Q: What does r2SCAN give for a neutral Ni vacancy in W2NiRu (Pmmn)?
A: The change in total supercell magnetisation on introducing a vacancy is 0.00 μ_B.

Q: What does r2SCAN give for a neutral vacant hafnium site in Hf₂Sb (Pnnm)?
A: The change in total supercell magnetisation on introducing a vacancy is 0.00 μ_B.

Q: What does r2SCAN give for a neutral Zn vacancy in Lu3Ag2Zn2 (I4/mmm)?
A: The change in total supercell magnetisation on introducing a vacancy is 0.00 μ_B.

Task: estimate the r2SCAN result for a neutral vacant oxygen site in Tl₃Lu₃WO₁₂ (R3).
Answer: change in total supercell magnetisation on introducing a vacancy 0.00 μ_B

Task: estimate the r2SCAN result for a neutral vacant iron site in Ti₂FeCo₃Ge₂ (Pn3̄m).
Answer: change in total supercell magnetisation on introducing a vacancy -1.88 μ_B

Q: What does r2SCAN give for a neutral vacant nickel site in W₃Ni₄Pt₂ (Immm)?
A: The change in total supercell magnetisation on introducing a vacancy is 0.00 μ_B.

Q: What does r²SCAN+rVV10 give for a neutral vacant bismuth site in NaBiS₂ (C2/m)?
A: The change in total supercell magnetisation on introducing a vacancy is 0.00 μ_B.

Q: What does r2SCAN give for a neutral vacant nitrogen site in ScTi₂N₃ (Immm)?
A: The change in total supercell magnetisation on introducing a vacancy is 0.00 μ_B.